Q: What does PET-OMat-S (machine-learned potential) give for a neutral N vacancy (site 1 of 8) in SiGe5N8 (Pm) (28-atom cell, from the pure elements)?
A: The formation enthalpy is 2.94 eV.

Q: What does r2SCAN+rVV10 give for V_Se^{×} (site 3 of 4) in W3TaSe4Te4 (P3m1) (36-atom cell, from the pure elements)?
A: The formation enthalpy is 3.46 eV.

Q: What does LDA give for a neutral As vacancy (site 2 of 4) in In3As2Sb (P3m1) (36-atom cell, from the pure elements) (remark: doubtful: it includes the strain energy of another functional's geometry)?
A: The formation enthalpy is 2.67 eV.

Q: What does PBEsol give for a neutral Ti-on-Zr antisite (site 2 of 2) in HfZr2TiSi4 (Pm) (32-atom cell, from the pure elements)?
A: The formation enthalpy is 0.40 eV.